hexagonal Ca-Ni-In compound Ca3Ni8In4 [P6_3mc, No. 186] was studied in DFT (PBEsol), where its modulus of rigidity (G) equals 38 GPa and its Young's modulus equals 100 GPa. triclinic Zr15O29(TeO3) [P1, No. 1] was studied in PBE0, where its theoretical energy band gap equals 5.17 eV. Within DFT (PBEsol), the (100) surface of tetragonal tantalum niobium oxide (TaNb2O6) [P4_2/mnm, No. 136] (remark: perhaps lowered by a distortion) is found to have a γ_surf of 1.14 J/m^2. Within the study of a defect (r2SCAN, against HSE06's band edges), Ag on Cd's site in beta-CdP2 [P43212] is found to have a mid-gap defect formation energy in the most favourable chemical-potential limit of 0.37 eV and a defect formation energy at mid-gap on the lowest-energy site under the most favorable growth conditions of 0.37 eV. the (130) orthorhombic Sc4SbS2 surface [Cmcm, No. 63] was studied in r2SCAN meta-GGA (remark: on (130), next to Sc), where its r2SCAN activation energy for dissociation of adsorbed NH3 equals 0.56 eV, its r2SCAN final-state (FS) energy of NH3 split into neighbouring adsorbates equals -2.15 eV and its r²SCAN transition state energy for dissociative chemisorption of NH3 equals -0.504 eV. Within HSE06 hybrid DFT, PbTa2O6 [Pnma] is found to have a theoretical smallest direct gap of 3.97 eV. C54 titanium digermanide [Fddd, No. 70] was studied in DFT-LDA, where its compression modulus equals 134 GPa. Within r2SCANh, orthorhombic lanthanum silver nitride (La2AgN) [Cmcm, No. 63] is found to have a formation enthalpy of -0.88 eV/atom. Y3Zr2N4 [P-3m1] was studied in r2SCAN+rVV10, where its γ (most stable face and termination) equals 1.32 J/m^2 and its work function Φ for the most stable facet and termination equals 3.62 eV. tetragonal silver zinc indium sulfide (AgZn2InS4) [I-4, No. 82] was studied in r2SCAN meta-GGA, where its formation enthalpy equals -0.77 eV/atom. Within r2SCAN meta-GGA, the (310) surface of cubic niobium antimonide (Nb3Sb) [Pm-3n, No. 223] is found to have a γ_surf of 2.18 J/m^2. Within r2SCAN meta-GGA, the (11-20) Chevrel-phase SmMo6S8 surface (remark: on (11−20), C next to Mo, H to Mo and S) is found to have a r2SCAN activation energy for dissociation of adsorbed CH4 of 1.41 eV, a dissociative adsorption barrier of gas-phase CH4 (r2SCAN) of 1.167 eV and a r²SCAN transition state energy for dissociative chemisorption of CH4 of 1.17 eV. Within HSE06 hybrid DFT, monoclinic scandium arsenide (ScAs5) [P2_1/m, No. 11] is found to have a theoretical energy band gap of 0.36 eV. orthorhombic lanthanum gallium selenide (LaGaSe2) [Pmc2_1, No. 26] was studied in HSE06+D3, where its theoretical smallest direct gap equals 1.55 eV, its theoretical energy gap including spin-orbit interaction equals 0.76 eV, its ρ_calc equals 6.49 g/cm³ and its decomposition energy ΔE_d (compound minus competing phases) equals -1 meV per atom. Within r2SCAN meta-GGA, trigonal Mg-Ti-Ir compound Mg2TiIr3 [P-3m1, No. 164] is found to have a modulus of rigidity (G) of 98 GPa and a Young's modulus of 252 GPa. Within HSE06 hybrid DFT, Rb2Mo(O2)4 [P21/c] is found to have a theoretical energy band gap of 3.26 eV. tetragonal cesium tetraperoxotantalate [I-42m, No. 121] was studied in r2SCAN+rVV10, where its modulus of rigidity (G) equals 14 GPa and its Young's modulus equals 37 GPa. Within r2SCAN+rVV10, orthorhombic Ti-Rh-Sn compound Ti2Rh5Sn [Pbam, No. 55] is found to have a formation enthalpy of -0.80 eV/atom. Within r2SCAN+rVV10, monoclinic SrPt(PO4)2 [C2/m, No. 12] is found to have a formation enthalpy of -2.25 eV/atom. Within r2SCAN+rVV10, rhombohedral GeAs2Te4 [R3m, No. 160] is found to have a modulus of rigidity (G) of 24 GPa and a Young's modulus of 59 GPa. rhombohedral thallium niobium oxide (Tl4Nb4O13) [R3m, No. 160] was studied in r2SCAN+rVV10, where its volume equals 14.2 Å^3/atom. Within r2SCAN+rVV10, orthorhombic barium lutetium selenide (BaLu2Se4) [Pnma, No. 62] is found to have a donor level depth E_C − E_D (hydrogenic model) of 42.3 meV, an orbit radius of a donor electron in the hydrogenic model of 12.1 Å and a static relative permittivity ε_r screening a point charge of 14.0. Within the study of adsorption in HSE06 (starting from r2SCAN's structures), the (010) orthorhombic Cu2ZnGeSe2S2 surface [Pmn2_1, No. 31] is found to have a HSE06-calculated hydrogen adsorption energy ΔE_H of 1.15 eV. Within r2SCAN meta-GGA, monoclinic calcium vanadium tungsten oxide (Ca2VWO6) [P2_1/c, No. 14] is found to have a magnetization M of 0.00 Bohr magnetons per atom. Within r2SCAN meta-GGA, a neutral missing Ta atom (v_{Ta}) in orthorhombic thorium tantalum nitride (ThTaN3) [Pnma, No. 62] (Ta-rich) is found to have a defect formation energy of 9.50 eV. Within r2SCAN meta-GGA, tetragonal mercury indium gallium sulfide (HgInGaS4) [I-4, No. 82] is found to have a formation enthalpy of -0.64 eV/atom. In3Mo15Se19 [P21/m] was studied in r2SCAN meta-GGA, where its volume equals 22.6 Å^3/atom. The (110) surface of orthorhombic vanadium boride (V3B4) [Immm, No. 71] was studied in r2SCAN meta-GGA, where its γ_surf equals 3.23 J/m^2. the (111) orthorhombic molybdenum borocarbide surface [Cmcm, No. 63] was studied in DFT (PBEsol), where its WF equals 4.59 eV. triclinic copper niobium oxide (Cu3Nb2O8) [P-1, No. 2] was studied in DFT (PBEsol), where its volume equals 11.4 Å^3/atom. Within r2SCAN meta-GGA, NaZr4S8 [R-3m] is found to have a magnetization M of 0.00 Bohr magnetons per atom. cubic samarium indium carbide (Sm3InC) [Pm-3m, No. 221] was studied in r2SCAN meta-GGA, where its modulus of rigidity (G) equals 56 GPa and its Young's modulus equals 135 GPa.